Compound	Symmetry	Theory	Remark	Result
dry ice (carbon dioxide)	-	r²SCAN+rVV10	-	energy gain upon hole self-trapping 0.04 eV; depth of the in-gap state of the self-trapped hole 0.54 eV
Ba₄Ce₃O₁₁	P1̄	r²SCAN	-	energy gain upon hole self-trapping 0.75 eV; depth of the in-gap state of the self-trapped hole 1.72 eV
AlBCu₂S₄	I4̄	r²SCAN	no self-trapped carrier was found	energy gain upon hole self-trapping 0.00 eV
Ba₄Ce₄O₁₃	Pm	r²SCAN	-	energy gain upon hole self-trapping 0.68 eV; depth of the in-gap state of the self-trapped hole 1.60 eV
Mg₃S₆Si₂	P3̄1c	r²SCAN	-	energy gain upon hole self-trapping 0.26 eV; depth of the in-gap state of the self-trapped hole 0.87 eV
AlGeLaO₆Sr	F4̄3m	r²SCAN	-	energy gain upon hole self-trapping 0.29 eV; depth of the in-gap state of the self-trapped hole 0.96 eV
Mg7HfSn7GeF48	R3	r²SCAN	-	energy gain upon hole self-trapping 1.66 eV; depth of the in-gap state of the self-trapped hole 3.18 eV
F₂O₆P₂Sn	P3̄	r²SCAN+rVV10	-	energy gain upon hole self-trapping 0.95 eV; depth of the in-gap state of the self-trapped hole 2.57 eV; energy level above the VBM of a hole self-trapped on O 2.57 eV
Ca₂O₅Sc₂	Cmcm	r²SCAN	-	energy gain upon hole self-trapping 0.65 eV; depth of the in-gap state of the self-trapped hole 1.81 eV
pyrope (Al₂Mg₃O₁₂Si₃)	-	r²SCAN	-	energy gain upon hole self-trapping 1.09 eV; depth of the in-gap state of the self-trapped hole 3.18 eV
K₃H(CO₃)	R3̄c	r²SCAN+rVV10	-	energy gain upon hole self-trapping 0.35 eV; depth of the in-gap state of the self-trapped hole 1.09 eV
CCuKO₃	Ibca	r²SCAN	no self-trapped carrier was found	energy gain upon hole self-trapping 0.00 eV
β-B₂HfO₅	-	r²SCAN	-	energy gain upon hole self-trapping 0.72 eV; depth of the in-gap state of the self-trapped hole 1.90 eV
K₃O₄Sb	P1̄	r²SCAN+rVV10	-	energy gain upon hole self-trapping 1.00 eV; depth of the in-gap state of the self-trapped hole 2.43 eV
double perovskite calcium orthotellurate	-	r²SCAN	-	energy gain upon hole self-trapping 0.74 eV; depth of the in-gap state of the self-trapped hole 1.98 eV
F₁₅Ge₅NbO	P1	r²SCAN+rVV10	-	energy gain upon hole self-trapping 1.48 eV; depth of the in-gap state of the self-trapped hole 3.27 eV
Li₂S₄SiZn	Pc	r²SCAN	-	energy gain upon hole self-trapping 0.18 eV; depth of the in-gap state of the self-trapped hole 1.14 eV
Mg₂O₈Sn₃	P6₃mc	r²SCAN	-	energy gain upon hole self-trapping 0.87 eV; depth of the in-gap state of the self-trapped hole 2.03 eV
LaVO₄ (lanthanum vanadate)	I4₁/a	r²SCAN	-	energy gain upon hole self-trapping 0.35 eV; depth of the in-gap state of the self-trapped hole 1.14 eV
ZnAl₂S₄ (zinc thioaluminate)	I4̄	r²SCAN	-	energy gain upon hole self-trapping 0.32 eV; depth of the in-gap state of the self-trapped hole 1.13 eV
AlCl₅Cs₂CuF	P1̄	r²SCAN	-	energy gain upon hole self-trapping 1.30 eV; depth of the in-gap state of the self-trapped hole 2.46 eV
CdF₆MgRb₂	P4/mmm	r²SCAN	-	energy gain upon hole self-trapping 1.37 eV; depth of the in-gap state of the self-trapped hole 4.02 eV; hole polaron hopping barrier 0.59 eV
S₃₉Si₂₀	P1	r²SCAN+rVV10	-	energy gain upon hole self-trapping 0.71 eV; depth of the in-gap state of the self-trapped hole 1.46 eV
F₆SiSn	C2/c	r²SCAN+rVV10	-	energy gain upon hole self-trapping 1.63 eV; depth of the in-gap state of the self-trapped hole 3.83 eV